First-principles data

Task: estimate the r²SCAN+rVV10 result for GaCuTiSi (space group Pmmm).
Answer: mass density 6.42 g/cm³, cohesive energy 4.60 eV per atom and electronic density of states at the Fermi level N(E_F) 0.285 per eV per atom

Q: What does r²SCAN+rVV10, for the best-conducting or the mean polarisation give for ScCl2 (space group P-3m1)?
A: The interband onset energy (interband ε₂ = 1, best-conducting or average polarisation) is 5.37 eV and the first plasmon energy E_p (best-conducting or mean polarisation) is 2.34 eV.

Task: estimate the r²SCAN+rVV10 result for NiAs-type ScTe (space group P63/mmc).
Answer: signed spin polarisation of the current (majority +, minority −) 0.0 %

Q: What does DFT-HSE06 give for NbTiNdO6 (space group P2_12_12_1) (remark: 4f levels left out)?
A: The computed smallest direct band-gap energy E_g,dir is 4.66 eV.

Q: What does r²SCAN+rVV10 give for GeH2·NH3·H2O (space group P21)?
A: The magnetization M is 0.0 μ_B/atom.

Q: What does derived from perturbation theory for the dielectric response (r²SCAN) give for GaInS2 (space group P-1)?
A: The in-plane birefringence Δn is 0.354.

Q: What does DFT-r2SCAN give for Pt4ZnInSi (space group P4/mmm)?
A: The ρ_el-ph (T = 300 K, lowest-resistivity direction) is 4.12 uOhm cm, the ρ_max/ρ_min over crystal directions is 1.79, the phonon contribution to the resistivity at 77 K (Ziman formula, r2SCAN meta-GGA) is 1.05 uOhm cm, the temperature coefficient of the phonon-limited resistivity at 300 K in r2SCAN is 0.358 % per K, the τ_Drude (300 K, r2SCAN) is 19.0 fs and the r2SCAN plasma frequency is 6.64 eV.

Q: What does r²SCAN+D4 give for MoO2S (space group Amm2)?
A: The electron DOS mass is 0.31 m0, the minimum energy separation to the next conduction band for states near the CBM is 1.32 eV, the smallest principal value of the conduction-band effective mass tensor is 0.07 m0, the largest principal value of the conduction-band effective mass tensor is 0.73 m0, the CB to CB+1 separation ΔE at the CBM k-point is 1.43 eV and the hole DOS mass is 1.87 m0.

Q: What does r²SCAN+rVV10 give for BaNa2Cs2Sb2 (space group R-3m)?
A: The mass density is 4.18 g/cm³, the ΔE vs. competing phases is 23 meV per atom and the cohesive energy is 2.43 eV per atom.

Task: estimate the DFT-r2SCAN result for AlMnPt2 (space group Fm-3m).
Answer: root mean square Fermi velocity 7.08 10⁵ m/s

Task: estimate the r²SCAN+D4, averaged at 300 K result for NeP2 (space group P6_3/mmc).
Answer: average hole effective mass 2.01 m0

Q: What does DFT-r2SCAN give for Zn2Li3NaCl8 (space group P2_1/m)?
A: The optical permittivity ε_opt is 2.78.

Q: What does DFT-r2SCAN give for CsVB2O6 (space group Cc)?
A: The computed E_gap is 2.8 eV.

Task: estimate the DFT-r2SCAN result for K4Nb3SbO12 (space group R-3m) (no spin).
Answer: mass density 4.91 g/cm³ and cohesive energy 5.49 eV per atom

Q: What does DFT-r2SCAN give for Ga2ZnP4 (space group P2_1/c)?
A: The magnetization M is 0.0 μ_B/atom.

Task: estimate the DFT-r2SCAN result for BiSbO3 (space group P2_1/c).
Answer: magnetization M 0.0 μ_B/atom